{"compound": "Si dangling bond back-bonded to three C atoms near the interface of SiO2 on the polar (0001) and (000-1) faces of 4H-SiC", "system": "0.8 Å into the 4H-SiC from interface 1, the Si face, (0001), of 4H-SiC against SiO2, total charge 0, reaction: Si-H + HCl → Si-Cl + H2", "method": "r²SCAN+rVV10", "remark": "one path at one site in one model; not checked against measurements", "initial-state energy relative to the isolated neutral passivated site and gas-phase HCl [eV]": 0.12, "transition-state energy relative to the isolated neutral passivated site and gas-phase HCl [eV]": 1.51, "relative energy of the final state (zero = neutral passivated site alone + HCl gas) [eV]": 0.30, "reaction energy from isolated reactants to isolated products [eV]": 0.33}
{"compound": "Si dangling bond backed by two O and one Si near the SiO2/Si(001) interface (model 2)", "system": "0.9 Å into the amorphous SiO2 from interface 1, total charge 0, reaction: Si-H + HCl → Si-Cl + H2", "method": "RPBE", "remark": "one path at one site in one model; not checked against measurements", "initial-state energy relative to the isolated neutral passivated site and gas-phase HCl [eV]": 0.49, "transition-state energy relative to the isolated neutral passivated site and gas-phase HCl [eV]": 1.93, "relative energy of the final state (zero = neutral passivated site alone + HCl gas) [eV]": 0.68, "reaction energy from isolated reactants to isolated products [eV]": -0.36}